First-principles data

## Cr5Ti (#12), -2.4% biaxial strain parallel to (010)
HSE06 results
N(E) within ~0.2 eV of EF: 0.463 states/eV per atom
E_strained − E_unstrained: 14.77 meV atom⁻¹
mean in-plane stress σ∥ (positive = tensile): -8.461 GPa

## In3Pd3Pt3Sc2Zr (#44), +2% biaxial strain parallel to (100)
r2SCAN results
lowest q = 0 optical phonon frequency ν_opt (minus sign if imaginary): 35.52 1/cm

## NiZr4Ge (#97)
PBEsol results
bulk modulus B0: 125 GPa

## ZnBe3Se4 (#215), +0.5% biaxial strain parallel to (110)
M05-2X results
calculated E_gap: 5.67 eV

## RhNb (#123), shear strain of +1.2% between the [100] and [001] directions
HSE06 results
N(E) within ~0.2 eV of EF: 0.685 states/eV per atom
mean Fermi velocity ⟨vF⟩: 7.191 10⁵ m/s
E_strained − E_unstrained: 0.853 meV atom⁻¹
shear stress component: 1.450 GPa

## Ag3Zn5 (Cmmm)
PBEsol results
remark: without LO-TO splitting
top zone-centre optical mode: 188 1/cm

## Cs2AgTlCl6 (Fm-3m)
SevenNet-l3i5+D3(BJ) (machine-learned potential) results
ΔEf: -1.37 eV per atom

## AsH (#8)
HSE06+D3(BJ) results
volume: 15.0 Å³ per atom

## Al3P2Bi (P-4m2)
TASK results
hole effective mass (harmonic mean over directions): 0.339 mₑ

## ScSrBa2 (#216)
rev-vdW-DF2 results
ΔEf: 0.27 eV per atom

## Hf3Fe2CoPt6 (C2/m)
r²SCAN+rVV10 results
remark: doubtful: it includes the strain energy of another functional's geometry
mixing enthalpy with respect to P4/mmm HfCoPt2 and P4/mmm HfFePt2: 9.299 meV atom⁻¹

## Zn3BiI3 (Pm)
HSE06 results
volume: 36.6 Å³ per atom

## CoPt4Ni (P4/mmm)
r2SCAN results
ΔEf: -0.14 eV per atom

## AuPtPd2 (#123), constrained to the Pd2CoAu lattice
PET-OMat-S (machine-learned potential) results
remark: without LO-TO splitting
top zone-centre optical mode: 222 1/cm

## ordered Mg2Sn0.5Ge0.5O4 (#216)
PBEsol results
volume: 10.7 Å³ per atom

## BeZn3S4 (P-4m2)
r2SCAN results
volume: 18.2 Å³ per atom

## Ga2CdGeO6 (#164)
HSE06+D3(BJ) results
calculated E_gap: 0.80 eV

## W2GeC (#194), constrained to the Nb2GeC lattice
LDA results
N(E) within ~0.2 eV of EF: 0.561 states/eV per atom

## WCrCl5F (#1)
HISS results
remark: not the ground state
magnetic moment per atom: 0.00 μB per atom

## PtNi5 (P-6m2), -0.75% biaxial strain in the (0001) plane
HSEsol results
calculated E_gap: 0.00 eV

## Cu3Pt (#65)
r2SCAN results
ρ: 12.70 g cm⁻³
average nearest-neighbor distance ⟨dNN⟩: 2.586 Å
a-axis length: 5.241 Å
b: 7.057 Å
cell length c: 2.727 Å
mean Cu-site bond distance (CN = 12): 2.615 Å

## CoFeCrSi (#216)
MACE-MPA-0 (machine-learned potential) results
lowest q = 0 optical phonon frequency ν_opt (minus sign if imaginary): 182.5 1/cm

## ordered Mg0.25Cd0.25Zn0.5O (#160)
HSE06 results
calculated E_gap: 2.00 eV

## SrCs2Cl4 (#139)
PBEsol+D3 results
bulk modulus B0: 22 GPa